SiSiSi adsorbed on the Mo(321) surface was studied in rev-vdW-DF2 (remark: an adsorbate's atoms are at most weakly bonded to each other), where its shortest Si–Mo bond length between adsorbate and surface equals 2.52 Å and its r_max(Si–Si), adsorbate-internal bonds equals 2.88 Å.